r²SCAN run on orthorhombic CaPdZn₂ (Pnma) finished: color coordinate L* = 82, CIELAB a* = 2, CIELAB b* = 5, C*ab = 6
r²SCAN+rVV10 run on K4Y3NpS8 (R-3m) finished: effective density of states in the valence band at 300 K = 1.1e+20 cm⁻³, energy offset ΔE to the next same-spin valence band = 0.00 eV, energy spacing ΔE between the α- and β-spin valence-band tops = 1.77 eV